DFT results

delafossite CuInO2 (+3% shear strain between [1-100] and [11-20]) was studied in DFT-PBEsol, where its strain energy Es equals 1.921 meV/atom and its shear stress component equals 1.504 GPa. Within MACE-MPA-0 (machine-learned potential), B2 RuAl (space group Pm-3m) (-0.8% biaxial strain in the (110) plane) is found to have a strain energy Es of 2.232 meV/atom and a mean in-plane stress σ∥ (positive = tensile) of -3.337 GPa. Fe2NiB (space group Pnma) (+1.5% shear strain between [001] and [100]) was studied in PET-OMat-S (machine-learned potential), where its strain energy Es equals 0.663 meV/atom and its shear stress component equals 1.451 GPa. Bi2SbS2 (space group C2/m) (+4.5% biaxial strain in the (001) plane) was studied in DFT-r2SCAN, where its strain energy Es equals 16.48 meV/atom and its mean in-plane stress σ∥ (positive = tensile) equals 1.889 GPa. MnB4 (space group Pnnm) (+2.25% uniaxial strain along [100], other dimensions held) was studied in PET-OMat-S (machine-learned potential), where its strain energy Es equals 5.314 meV/atom and its uniaxial stress (tension positive) equals 10.45 GPa. Within r²SCAN+rVV10, TaNb2VN4 (space group Pmm2) (+1% biaxial strain in the (001) plane) is found to have a strain energy Es of 4.760 meV/atom and a mean in-plane stress σ∥ (positive = tensile) of 7.276 GPa. Within DFT-r2SCAN, In2TiF6 (space group P-3m1) (+0.8% uniaxial strain along [1-100]) is found to have a strain energy Es of -0.042 meV/atom and a uniaxial stress (tension positive) of -0.087 GPa. Within PET-MAD-S 1.6 (machine-learned potential), Sc6BC (space group P2/m) (-1.6% biaxial strain in the (001) plane) is found to have a strain energy Es of 5.155 meV/atom and a mean in-plane stress σ∥ (positive = tensile) of -2.571 GPa. Within DFT-HSE06, SrB2PtO6 (space group R-3) (-3.6% biaxial strain in the (0001) plane, other dimensions held) (remark: doubtful: two programs disagree under PBEsol) is found to have a strain energy Es of 37.61 meV/atom. W (space group Im-3m) (-2.25% uniaxial strain along [111], other dimensions held) was studied in DFT-r2SCAN (remark: doubtful), where its strain energy Es equals 15.43 meV/atom. Within PET-OMat-S (machine-learned potential), In2AlGa2P4As (space group Cm) (-2.4% uniaxial strain along [100]) is found to have a strain energy Es of 4.718 meV/atom and a uniaxial stress (tension positive) of -2.703 GPa. CCl3F3Ge (space group C2/m) (+2% uniaxial strain along [100]) was studied in r²SCAN+D3(BJ), where its strain energy Es equals 0.326 meV/atom and its uniaxial stress (tension positive) equals 0.221 GPa. Within MACE-MPA-0 (machine-learned potential), CuVO3 (space group Im-3) (-0.8% biaxial strain in the (111) plane) (remark: doubtful: the cells may differ in a second way, such as a distortion that only some of them made, so their differences needn't come from the stated change) is found to have a strain energy Es of -0.420 meV/atom and a mean in-plane stress σ∥ (positive = tensile) of -1.368 GPa. Within DFT-PBEsol, Ag5Au2 (space group I4/mmm) (+2% biaxial strain in the (100) plane) is found to have a strain energy Es of 8.804 meV/atom and a mean in-plane stress σ∥ (positive = tensile) of 4.132 GPa. CuBC4N4 (space group P-43m) (-2% biaxial strain in the (110) plane) was studied in TM, where its strain energy Es equals 1.442 meV/atom and its mean in-plane stress σ∥ (positive = tensile) equals -0.679 GPa. Mg2In4AlZnSn4 (space group I222) (-1.5% biaxial strain in the (010) plane) was studied in DFT-HSE06 (remark: doubtful), where its strain energy Es equals 3.603 meV/atom.